amorphous ternary oxide containing indium and gallium in a mole ratio of 1 to 2, In atom (bonded to 5 O; 3.51 Å from the defect) at an O vacancy holding one H (charge -1; as H on metal; the missing O was bonded to 2 In and 1 Ga; nearest metals In at 1.9 Å, In at 1.9 Å, Ga at 1.9 Å, In at 3.3 Å and Ga at 3.5 Å) by HSE06 on r2SCAN geometries (remark: such values missed their lab check, which had only other elements; a learned potential made the glass; metals trap two of the electrons, and in HSE06 such forms are almost never as stable as charge +1) → quadrupole coupling C_Q of ¹¹⁵In -67 MHz
amorphous ternary oxide containing indium and gallium in a mole ratio of 1 to 1, In atom (bonded to 6 O; 2.24 Å from the defect) at an O vacancy (charge +2; the missing O was bonded to 4 In; nearest metals In at 2.1 Å, In at 2.2 Å, In at 2.2 Å, In at 2.2 Å and Ga at 3.4 Å) by HSE06 on r2SCAN geometries (remark: such values missed their lab check, which had only other elements; a learned potential made the glass) → quadrupole coupling C_Q of ¹¹⁵In -164 MHz
amorphous ternary oxide containing indium and zinc in a mole ratio of 2 to 1, In atom (bonded to 4 O; to 5 O without the defect; 2.31 Å from the defect) at an O vacancy (charge +2; the missing O was bonded to 3 In and 1 Zn; nearest metals In at 2.3 Å, In at 2.3 Å, In at 2.6 Å, Zn at 2.7 Å and In at 3.3 Å) by LAK on r2SCAN geometries (remark: such values missed their lab check, which had only other elements; a learned potential made the glass; includes a lasting rearrangement of the glass) → quadrupole coupling C_Q of ¹¹⁵In 217 MHz
amorphous In-Ga-Zn oxide (In:Ga:Zn = 5:1:6), In atom (bonded to 6 O; 3.40 Å from the defect) at an O vacancy (charge +2; the missing O was bonded to 4 Zn; nearest metals Zn at 2.5 Å, Zn at 2.6 Å, Zn at 2.6 Å, Zn at 2.9 Å and Zn at 3.0 Å) by LAK on r2SCAN geometries (remark: such values missed their lab check, which had only other elements; a learned potential made the glass) → quadrupole coupling C_Q of ¹¹⁵In -226 MHz
amorphous In-Ga-Zn oxide (In:Ga:Zn = 2:1:2), In atom (bonded to 5 O; to 6 O without the defect; 2.61 Å from the defect) at an O vacancy (charge +2; the missing O was bonded to 2 In, 1 Ga and 1 Zn; nearest metals Ga at 1.6 Å, Zn at 2.1 Å, In at 2.6 Å, In at 2.8 Å and Zn at 3.4 Å) by r²SCAN (remark: such values missed their lab check, which had only other elements; a learned potential made the glass) → quadrupole coupling C_Q of ¹¹⁵In -220 MHz, field-gradient asymmetry η 0.78
amorphous ternary oxide containing indium and zinc in a mole ratio of 5 to 1, In atom (bonded to 5 O; 3.60 Å from the defect) at interstitial H (charge -1; as a hydroxyl; nearest metals Zn at 2.5 Å, In at 2.6 Å, In at 2.9 Å, In at 2.9 Å and In at 3.0 Å) by r²SCAN (remark: such values missed their lab check, which had only other elements; a learned potential made the glass; it may ionize in a larger cell; metals trap two of the electrons, and in HSE06 such forms are almost never as stable as charge +1) → quadrupole coupling C_Q of ¹¹⁵In 71 MHz, field-gradient asymmetry η 0.47
amorphous mixed oxide of indium, gallium and zinc in the atomic proportions 3:2:1, In atom (bonded to 5 O; to 6 O without the defect; 3.79 Å from the defect) at an O vacancy holding one H (charge -1; as H on metal; the missing O was bonded to 4 In; nearest metals In at 1.9 Å, In at 2.1 Å, In at 2.4 Å, In at 2.9 Å and Ga at 3.5 Å) by r²SCAN (remark: such values missed their lab check, which had only other elements; a learned potential made the glass; it may ionize in a larger cell; metals trap two of the electrons, and in HSE06 such forms are almost never as stable as charge +1) → quadrupole coupling C_Q of ¹¹⁵In 304 MHz, field-gradient asymmetry η 0.21
amorphous mixed oxide of indium, gallium and zinc in the atomic proportions 2:1:1, In atom (bonded to 6 O; 3.56 Å from the defect) at two interstitial H from a split H2 (charge 0; as one H on metal and a hydroxyl; the metals nearest to either H are In at 1.7 Å, Zn at 2.5 Å, Ga at 2.6 Å, In at 2.6 Å and Ga at 3.0 Å) by HSE06 on r2SCAN geometries (remark: such values missed their lab check, which had only other elements; a learned potential made the glass; the structure isn't a minimum in HSE06) → quadrupole coupling C_Q of ¹¹⁵In 342 MHz
amorphous In-Ga-Zn oxide (In:Ga:Zn = 10:1:1), In atom (bonded to 5 O at 2.06 to 2.28 Å), defect-free, quenched sample 7 by r2SCAN with semicore states (remark: such values missed their lab check, which had only other elements; a learned potential made the glass) → quadrupole coupling C_Q of ¹¹⁵In 249 MHz
amorphous mixed oxide of indium, gallium and zinc in the atomic proportions 2:1:3, In atom (bonded to 6 O; 2.69 Å from the defect) at interstitial H (charge +1; as a hydroxyl; nearest metals Zn at 2.5 Å, Zn at 2.5 Å, Zn at 2.6 Å, In at 2.7 Å and In at 3.2 Å) by HSE06 on r2SCAN geometries (remark: such values missed their lab check, which had only other elements; a learned potential made the glass; includes a lasting rearrangement of the glass) → quadrupole coupling C_Q of ¹¹⁵In 309 MHz
amorphous In-Ga-Zn oxide (In:Ga:Zn = 3:1:1), In atom (bonded to 6 O; 3.09 Å from the defect) at an O vacancy with one H 3.4 Å away (charge -1; as H on metal; the missing O was bonded to 2 In, 1 Ga and 1 Zn; the metals nearest to the vacant site are In at 1.9 Å, In at 1.9 Å, In at 2.5 Å, Zn at 2.5 Å and Ga at 3.3 Å) by LAK on r2SCAN geometries (remark: such values missed their lab check, which had only other elements; a learned potential made the glass; metals trap two of the electrons, and in HSE06 such forms are almost never as stable as charge +1) → quadrupole coupling C_Q of ¹¹⁵In 277 MHz
amorphous ternary oxide containing indium and gallium in a mole ratio of 2 to 1, In atom (bonded to 6 O; 3.18 Å from the defect) at interstitial H (charge +1; as a hydroxyl; nearest metals In at 2.5 Å, In at 2.6 Å, In at 2.8 Å, Ga at 2.8 Å and In at 3.1 Å) by r²SCAN (remark: such values missed their lab check, which had only other elements; a learned potential made the glass) → quadrupole coupling C_Q of ¹¹⁵In -205 MHz, field-gradient asymmetry η 0.12
amorphous In-Ga oxide (In:Ga = 1:5), In atom (bonded to 7 O; to 6 O without the defect; 3.41 Å from the defect) at an O vacancy with two H 3.9 and 4.1 Å away (charge 0; as two H on metals; the missing O was bonded to 3 Ga; the metals nearest to the vacant site are Ga at 2.1 Å, Ga at 2.1 Å, Ga at 2.8 Å, Ga at 2.9 Å and Ga at 2.9 Å) by LAK on r2SCAN geometries (remark: such values missed their lab check, which had only other elements; a learned potential made the glass; includes a lasting rearrangement of the glass; the sign means little, as η is near 1) → quadrupole coupling C_Q of ¹¹⁵In 181 MHz
amorphous ternary oxide containing indium and zinc in a mole ratio of 1 to 3, In atom (with a share of the trapped electrons; neighbours O at 2.09, 2.14, 2.15 and 2.23 Å; nearest metal Zn at 2.81 Å; 1.99 Å from the defect) at an O vacancy with one H 2.1 Å away (charge -1; as H on metal; the missing O was bonded to 2 In and 2 Zn; the metals nearest to the vacant site are Zn at 1.7 Å, In at 2.0 Å, Zn at 2.3 Å, In at 2.6 Å and Zn at 2.6 Å) by HSE06 on r2SCAN geometries (remark: such values missed their lab check, which had only other elements; a learned potential made the glass; it may ionize in a larger cell; metals trap two of the electrons, and in HSE06 such forms are almost never as stable as charge +1) → quadrupole coupling C_Q of ¹¹⁵In 185 MHz, field-gradient asymmetry η 0.34
amorphous In-Ga oxide (In:Ga = 3:1), In atom (bonded to 6 O; 3.54 Å from the defect) at an O vacancy holding one H (charge +1; as H on metal; the missing O was bonded to 3 In and 1 Ga; nearest metals Ga at 2.0 Å, In at 2.1 Å, In at 2.2 Å, In at 2.4 Å and In at 3.6 Å) by HSE06 on r2SCAN geometries (remark: such values missed their lab check, which had only other elements; a learned potential made the glass; the sign means little, as η is near 1) → quadrupole coupling C_Q of ¹¹⁵In 225 MHz
amorphous mixed oxide of indium, gallium and zinc in the atomic proportions 4:1:1, In atom (bonded to 6 O; to 7 O without the defect; 2.52 Å from the defect) at an O vacancy (charge +2; the missing O was bonded to 4 In; nearest metals In at 2.2 Å, In at 2.4 Å, In at 2.5 Å, In at 2.7 Å and In at 3.6 Å) by r²SCAN (remark: such values missed their lab check, which had only other elements; a learned potential made the glass) → quadrupole coupling C_Q of ¹¹⁵In 180 MHz, field-gradient asymmetry η 0.53
amorphous mixed oxide of indium, gallium and zinc in the atomic proportions 1:4:1, In atom (bonded to 5 O; 3.87 Å from the defect) at interstitial H (charge +1; as a hydroxyl; nearest metals Ga at 2.4 Å, Zn at 2.5 Å, Ga at 3.1 Å, Ga at 3.2 Å and Ga at 3.3 Å) by HSE06 on r2SCAN geometries (remark: such values missed their lab check, which had only other elements; a learned potential made the glass; includes a lasting rearrangement of the glass) → quadrupole coupling C_Q of ¹¹⁵In 266 MHz
amorphous In2O3, In atom (bonded to 6 O at 2.10 to 2.30 Å), defect-free, quenched sample 5 by r2SCAN with semicore states (remark: such values missed their lab check, which had only other elements; a learned potential made the glass) → quadrupole coupling C_Q of ¹¹⁵In 264 MHz
amorphous ternary oxide containing indium and zinc in a mole ratio of 1 to 1, In atom (bonded to 6 O; 3.91 Å from the defect) at an O vacancy with one H 2.3 Å away (charge -1; as H on metal; the missing O was bonded to 1 In and 3 Zn; the metals nearest to the vacant site are In at 1.9 Å, Zn at 2.0 Å, Zn at 2.2 Å, Zn at 2.2 Å and In at 3.0 Å) by r²SCAN (remark: such values missed their lab check, which had only other elements; a learned potential made the glass; it may ionize in a larger cell; metals trap two of the electrons, and in HSE06 such forms are almost never as stable as charge +1) → quadrupole coupling C_Q of ¹¹⁵In 166 MHz, field-gradient asymmetry η 0.38
amorphous In-Ga-Zn oxide (In:Ga:Zn = 2:3:1), In atom (bonded to 6 O; 2.60 Å from the defect) at interstitial H (charge +1; as a hydroxyl; nearest metals In at 2.5 Å, In at 2.6 Å, In at 2.8 Å, In at 2.9 Å and Ga at 3.1 Å) by r²SCAN (remark: such values missed their lab check, which had only other elements; a learned potential made the glass) → quadrupole coupling C_Q of ¹¹⁵In 156 MHz, field-gradient asymmetry η 0.79
amorphous mixed oxide of indium, gallium and zinc in the atomic proportions 5:1:3, In atom (bonded to 6 O; 2.60 Å from the defect) at interstitial H (charge +1; as a hydroxyl; nearest metals Zn at 2.4 Å, Zn at 2.5 Å, Zn at 2.5 Å, In at 2.6 Å and In at 2.7 Å) by LAK on r2SCAN geometries (remark: such values missed their lab check, which had only other elements; a learned potential made the glass; the structure isn't a minimum in HSE06; includes a lasting rearrangement of the glass) → quadrupole coupling C_Q of ¹¹⁵In -174 MHz
amorphous mixed oxide of indium, gallium and zinc in the atomic proportions 1:2:1, In atom (bonded to 6 O; 3.38 Å from the defect) at an O vacancy with two H 2.2 and 4.7 Å away (charge +2; as one H on metal and a hydroxyl; the missing O was bonded to 2 In, 1 Ga and 1 Zn; the metals nearest to the vacant site are Zn at 2.0 Å, Ga at 2.1 Å, In at 2.5 Å, In at 2.9 Å and Ga at 3.2 Å) by LAK on r2SCAN geometries (remark: such values missed their lab check, which had only other elements; a learned potential made the glass; the sign means little, as η is near 1) → quadrupole coupling C_Q of ¹¹⁵In -153 MHz
amorphous mixed oxide of indium, gallium and zinc in the atomic proportions 4:2:3, In atom (with a share of the trapped electrons; neighbours O at 2.09, 2.16 and 2.17 Å; nearest metal In at 2.82 Å; 1.73 Å from the defect) at an O vacancy holding one H (charge -1; as H on metal; the missing O was bonded to 2 In and 2 Zn; nearest metals In at 1.7 Å, In at 2.1 Å, Zn at 2.3 Å, Zn at 2.3 Å and In at 3.2 Å) by HSE06 on r2SCAN geometries (remark: such values missed their lab check, which had only other elements; a learned potential made the glass; metals trap two of the electrons, and in HSE06 such forms are almost never as stable as charge +1) → quadrupole coupling C_Q of ¹¹⁵In -233 MHz, field-gradient asymmetry η 0.33